Within ωB97X-D3(BJ), gaseous SbF2Cl⁺ (doublet, cation of: chlorodifluoroantimony) is found to have a distance from the antimony centre to a ligand fluorine atom of 1.843 Å, a distance between Sb and Cl of 2.243 Å, a ∠Cl–Sb–F of 108 ° and a F–Sb–F angle of 102 °.